PtAu (P4/nmm), (0 0 1) surface plane, 8.1 Å film / DFT (PBEsol) / calculated electronic band gap: 0.0 eV [expt.: bulk Au0.5Pt0.5 (alloy): band gap = 0 eV (metallic, no gap)]
EuGa4 (I4/mmm), (1 0 0) surface plane, 6.5 Å film / HSE06 hybrid DFT / calculated electronic band gap: 0.0 eV